Formula & Space group & System & Functional & Remark & Result \\
\hline
zinc-blende CdO & - & point defect H$_{i}^{0}$, 32-atom supercell & revTPSS & - & computed energy gap between occupied and unoccupied states 0.000 eV \\
β-Sn3N4 & P63/m & B substituting for Sn, 1 in 12 & PBE & - & computed energy gap between occupied and unoccupied states 0.000 eV \\
InGaPSb & P3m1 & point defect Si$_{P}$ (next to 1 Ga and 3 In), 1/8 substitution & PBE+D3 & - & computed energy gap between occupied and unoccupied states 0.000 eV \\
Sn4S5Se3 & P3m1 & Ta substituting for Sn (site 2 of 4), 25% Ta & PBE+D3(BJ) & - & computed energy gap between occupied and unoccupied states 0.000 eV \\
Nb$_4$As$_3$P & C2 & point defect Se$_{As}$ (site 2 of 2), 1/12 substitution & r2SCAN & - & computed energy gap between occupied and unoccupied states 0.000 eV \\
WMoS$_2$Se$_2$ & Pm & point defect V$_{Mo}^{0}$ (site 2 of 2), 24-atom supercell & r2SCAN+D3(BJ) & - & computed energy gap between occupied and unoccupied states 0.138 eV \\
CsNiCl3 & P63/mmc & Cu substituting for Ni, 25% Cu & HSE06 & - & computed energy gap between occupied and unoccupied states 2.619 eV; total spin magnetic moment of the cell 7 μB; largest single-site spin moment (m$_{max}$) 1.650 μB \\
FeSbO4 & Cmmm & F substituting for O (next to 1 Fe and 2 Sb), 1 in 16 & LDA & - & computed energy gap between occupied and unoccupied states 0.000 eV \\
Si$_3$Ge$_5$ & P$\bar{4}$3m & point defect Ga$_{Si}$, with 16.7% gallium & GFN1-xTB (tight binding) & - & computed energy gap between occupied and unoccupied states 0.000 eV \\
zinc-blende ZnS & F$\bar{4}$3m & point defect Cu$_{Zn}$, with 12.5% copper & r2SCAN & - & computed energy gap between occupied and unoccupied states 0.000 eV \\
wurtzite GaSb & P6$_3$mc & - & WC & - & computed energy gap between occupied and unoccupied states 0.016 eV \\
rutile SnO$_2$ & P4$_2$/mnm & point defect F$_{O}$, 12.5% F doping, +3% biaxial strain in the (001) plane & LDA & - & computed energy gap between occupied and unoccupied states 0.000 eV \\
In$_6$P$_3$As$_2$Sb & P1 & point defect P$_{As}^{0}$ (site 2 of 2), 24-atom supercell & PBEsol & - & computed energy gap between occupied and unoccupied states 0.000 eV \\
NaSnSb & P63mc & Te substituting for Sb, 1 in 8 & PBEsol & - & computed energy gap between occupied and unoccupied states 0.000 eV \\
In$_3$GaSe$_4$ (indium gallium selenide) & P3m1 & point defect Sb$_{Se}$ (site 4 of 4), 25% Sb doping, -2% biaxial strain in the (0001) plane & r2SCAN+D3(BJ) & - & computed energy gap between occupied and unoccupied states 0.000 eV \\
rock-salt ScP & - & point defect Y$_{Sc}$, 1/16 substitution & HSE06 & - & computed energy gap between occupied and unoccupied states 0.000 eV \\
CuAlSSe & Cm & point defect Se$_{S}^{0}$, -2.25% biaxial epitaxial strain on (11$\bar{2}$0) (ordered-phase indexing), 36-atom simulation cell & PBEsol & - & computed energy gap between occupied and unoccupied states 0.070 eV \\
TiSnS$_3$Se & P3m1 & point defect Sn$_{Ti}^{0}$, 24-atom supercell & HSE03 & - & computed energy gap between occupied and unoccupied states 0.112 eV \\
Si$_{15}$P & F$\bar{4}$3m & - & WC & - & computed energy gap between occupied and unoccupied states 0.000 eV \\
In$_3$AlSb$_2$As$_2$ & C2 & point defect Si$_{Sb}$, with 12.5% silicon & PBEsol+D3 & - & computed energy gap between occupied and unoccupied states 0.000 eV \\
BiSb$_3$Se$_2$Te$_4$ & R3m & - & PBE+D3(BJ) & - & computed energy gap between occupied and unoccupied states 0.080 eV \\
WMoSe$_3$Te & P3m1 & point defect V$_{W}^{0}$, 24-atom supercell & HSE06 & - & computed energy gap between occupied and unoccupied states 0.158 eV \\
Sn$_2$SiGe$_3$ & P3m1 & point defect V$_{Si}^{0}$ (next to 4 Sn), 36-atom supercell & r2SCAN & - & computed energy gap between occupied and unoccupied states 0.000 eV \\
SnS$_2$ (tin sulfide) & - & point defect Sn$_{S}^{0}$ in a sheet, 36-atom supercell & HSE06 & - & computed energy gap between occupied and unoccupied states 0.795 eV; total spin magnetic moment of the cell 2 μB; largest single-site spin moment (m$_{max}$) 0.317 μB \\
In$_4$TeSe$_2$S & R3m & point defect V$_{In}^{0}$ (site 3 of 4), 32-atom supercell & PBE+D3 & - & computed energy gap between occupied and unoccupied states 0.000 eV \\
Sr$_6$GaN$_5$ (strontium gallium nitride) & P6$_3$/mcm & point defect Ba$_{Sr}$, 1/12 substitution & GLLB-SC & - & computed energy gap between occupied and unoccupied states 1.629 eV \\
MgCdZn2O4 & P3m1 & Cu substituting for Zn (site 1 of 2), 1 in 8 & PBEsol & - & computed energy gap between occupied and unoccupied states 0.000 eV \\
Al$_3$B$_5$N$_8$ & Cm & point defect V$_{N}^{0}$ (site 7 of 8), 32-atom supercell & r2SCAN & - & computed energy gap between occupied and unoccupied states 0.000 eV \\
In$_8$P$_3$As$_5$ & P2 & point defect Sn$_{In}$ (site 5 of 5), with 12.5% tin & r2SCAN & - & computed energy gap between occupied and unoccupied states 0.000 eV \\
HfSTe & - & V substituting for Hf in a sheet, under +2% of biaxial strain in its plane, 25% V & LDA & doubtful: the moment doesn't fit the electron count, so bands are partly filled on this k-mesh & computed energy gap between occupied and unoccupied states 0.000 eV \\
InGaSe$_2$ (indium gallium selenide) & P$\bar{3}$m1 & point defect Fe$_{Ga}$, 12.5% Fe doping, -1.2% biaxial strain in the (0001) plane & LDA & - & computed energy gap between occupied and unoccupied states 0.000 eV \\
WSe$_2$ (tungsten selenide) & P6$_3$/mmc & point defect Ga$_{W}$, -4.5% biaxial strain in the (0001) plane, 1/8 doping & LDA & - & computed energy gap between occupied and unoccupied states 0.000 eV \\